First-principles data

Task: estimate the PET-OMAD-S+D3(BJ) (machine-learned potential) result for Y2Sc4GaN7 [No. 107].
Answer: frequency of the lowest Γ-point optical mode (negative values denote imaginary frequencies) -154.5 1/cm